First-principles data

We ran r²SCAN+U shifted to the HSE06 gap on LiVCl₃ (No. 12) and found that its principal refractive index at 589 nm (axis nearly normal to the ab plane) is 1.75, its refractive index n_b at 589 nm is 1.77 and its index of refraction at 3° to the a-axis for a wavelength of 589 nm is 1.78. When CrPaTaO6 (C2/c) is calculated with r²SCAN+U shifted to the HSE06 gap, the principal refractive index at 589 nm (axis nearly normal to the ab plane) is 2.03, the index of refraction at 4° to the a-axis for a wavelength of 589 nm is 2.20 and the refractive index n_b at 589 nm is 2.26. When C₁₆H₁₄K₂N₆O₅ (No. 5) is calculated with r²SCAN+rVV10 shifted to the HSE06 gap, the refractive index n_b at 589 nm is 1.72, the refractive index n for 589 nm light polarised at 38° to the c axis is 1.76 and the index of refraction at 22° to the a-axis for a wavelength of 589 nm is 1.89. We ran r²SCAN shifted to the HSE06 gap on Ba₅(AsO₄)₂(SO₄)S (No. 6) and found that its index of refraction at 8° to the a-axis for a wavelength of 589 nm is 1.82, its principal refractive index at 589 nm (axis nearly normal to the ab plane) is 1.82 and its refractive index n_b at 589 nm is 1.84.